First-principles data

MgIn3Sn2 [Cmmm], (010) surface, 21.4 Å film | HISS (remark: doubtful: it includes the strain energy of another functional's geometry) | surface energy σ: 0.33 J/m^2
Sc-Ti-Ni compound ScTiNi [Pnma], (001)-oriented surface, 14.7 Å thick | r2SCAN | calculated band gap: 0.00 eV
orthorhombic SnCd$_2$O$_4$, thallium replacing cadmium, 1 out of 8 | LDA (remark: doubtful: it includes the strain energy of another functional's geometry) | energy of substitution: 1.41 eV
InAl4N5 [I-4], (100) surface, 14.2 Å film | r2SCAN | surface energy σ: 3.64 J/m^2
Zr-Ga-Sn compound Zr$_5$GaSn$_2$ [I4/mcm], (100)-oriented surface, 11.1 Å thick | r2SCAN | vacuum work function: 4.09 eV
Al$_3$Ga$_5$P$_2$As$_6$ [Pm], germanium replacing gallium (site 5 of 5), 1 out of 10 | r2SCAN | length of lattice vector a: 6.902 angstrom | b: 3.989 angstrom | c lattice constant: 13.18 angstrom | mean dopant–neighbour distance over the 4 closest atoms: 2.482 angstrom | volume change per atom: 0.693 %
platinum arsenide PtAs [P$\bar{3}$m1], neutral platinum vacancy, cell size N$_{atoms}$ = 36 | r2SCAN | mean outward displacement of first-shell atoms from the defect site: -0.135 angstrom | max. displacement of host atoms: 0.142 angstrom
B-Ta$_2$O$_5$ [C2/c], molybdenum replacing tantalum, 12.5% Mo doping | LDA | total spin moment per cell: 1 μ_B | maximum spin magnetic moment on a single atom: 0.651 μ_B
GaHgTeI, zinc replacing gallium in a sheet, 1 out of 9 | HSE06 | calculated maximum gap around the Fermi energy: 1.272 eV | calculated ε(lowest unoccupied) − ε(highest occupied): 0.575 eV | total spin moment per cell: 1 μ_B | maximum spin magnetic moment on a single atom: 0.198 μ_B
B2 AlPd [Pm$\bar{3}$m], hafnium replacing palladium, 1 out of 16 | LDA+SOC (remark: doubtful) | energy of substitution: 2.35 eV
Zr2Co2Au [P4/mbm], neutral Zr vacancy, 30-atom cell, from the pure elements | r2SCAN (remark: doubtful: the cells may be in different spin or electronic states, so their differences needn't come from the stated change) | formation energy: 2.18 eV
Hf$_2$GeSiO$_8$ [C2], neutral oxygen vacancy (next to 1 Si), cell size N$_{atoms}$ = 24 | r2SCAN | max. displacement of host atoms: 0.202 angstrom
Ti-Sn compound Ti$_5$Sn$_2$ [C2/m] | HISS | density of states within about 0.4 eV of the Fermi energy: 0.586 states/eV per atom
rubidium palladium selenide Rb$_2$PdSe$_2$ [Immm] | HSE06 | calculated maximum gap around the Fermi energy: 1.815 eV | calculated ε(lowest unoccupied) − ε(highest occupied): 1.815 eV
Na₃HoCl₆(001) [No. 14], 5.0 Å thick | PBEsol | mean nearest-neighbor separation: 2.594 angstrom | extent of the slab's atomic coordinates along the surface normal: 4.656 angstrom | min. internuclear distance: 2.557 angstrom
ordered Ga$_{0.125}$Al$_{0.875}$P [P$\bar{4}$2m], neutral aluminum vacancy (site 2 of 4), cell size N$_{atoms}$ = 64 | r2SCAN | total spin moment per cell: 3 μ_B | maximum spin magnetic moment on a single atom: 0.373 μ_B
Co2NiGa3 [P-3m1], (10-10) surface, 3.5 Å film | PBEsol | mean nearest-neighbor separation: 2.352 angstrom | extent of the slab's atomic coordinates along the surface normal: 3.305 angstrom | min. internuclear distance: 2.321 angstrom
ordered Zn$_{0.5}$Cd$_{0.5}$Te [R3m], indium replacing zinc, 1 out of 7 | PBEsol (remark: doubtful) | total spin moment per cell: 0.235 μ_B | maximum spin magnetic moment on a single atom: 0.030 μ_B
CrSi2-type NbGe$_2$, (0001)-oriented surface, 9.0 Å thick | HSE06 | vacuum work function: 4.31 eV
MoIr3O8 [R-3] | v2-sregTM | density of states within about 0.4 eV of the Fermi energy: 0.369 states/eV per atom
zirconium palladium germanide ZrPd$_3$Ge$_2$ [Pmc2$_1$], sodium replacing zirconium, 1 out of 4 | PBEsol | energy of substitution: 1.68 eV
Mg-Sc-Sn compound MgSc$_2$Sn$_2$ [P4/mbm], neutral magnesium vacancy, cell size N$_{atoms}$ = 30 | PBEsol | density of states within about 0.4 eV of the Fermi energy: 0.617 states/eV per atom
lanthanum indium telluride La$_5$InTe$_4$ [I4/m], neutral tellurium vacancy, cell size N$_{atoms}$ = 30 | optB88-vdW | density of states within about 0.4 eV of the Fermi energy: 0.556 states/eV per atom
Ag$_2$TeCl$_6$ [R$\bar{3}$], free-standing 2D crystal, number of layers: 2 | MGGAC | ionisation energy: 7.24 eV
Ca$_2$CdSbBi [Cmc2$_1$] | PBEsol | polycrystalline shear modulus in the Voigt-Reuss-Hill approximation: 22.57 GPa | aggregate Young's modulus Y (VRH): 56.44 GPa | Poisson's ratio (Hill): 0.251 | aggregate compressional wave velocity V$_P$: 3.375 km s⁻¹ | transverse elastic wave velocity in the polycrystal: 1.947 km s⁻¹ | θ$_D$^el: 209.0 K
Zr6N5O [C2/m], (010) surface, 4.8 Å film | BLYP | vacuum work function: 2.73 eV
NaHClBr [Cm], (010)-oriented surface, 4.4 Å thick | r2SCAN | extent of the slab's atomic coordinates along the surface normal: 2.679 angstrom | min. internuclear distance: 1.437 angstrom
SrZnF5 [C2/c], La substituting for Sr, 1 in 4 | HSE06 (remark: doubtful: it includes the strain energy of another functional's geometry) | energy of substitution: -6.17 eV
Ba-Zn-In compound BaZnIn$_4$ [P2$_1$/m], strontium replacing barium, 1 out of 4 | SevenNet-0 (machine-learned potential) | energy of substitution: 0.26 eV
calcium gold germanide Ca$_4$Au$_2$Ge [R$\bar{3}$m], (10$\bar{1}$1)-oriented surface, 8.6 Å thick | r2SCAN | density of states within about 0.2 eV of the Fermi energy: 0.348 states/eV per atom
magnesium scandium gold silicide MgScAu$_2$Si$_2$ [P$\bar{6}$m2], neutral gold on the scandium site, cell size N$_{atoms}$ = 24 | PBEsol | density of states within about 0.4 eV of the Fermi energy: 0.299 states/eV per atom
scandium telluride Sc$_2$Te$_3$ [R$\bar{3}$c], (0001)-oriented surface, 13.2 Å thick | r2SCAN | E$_{vac}$ − E$_{CBM}$: 5.06 eV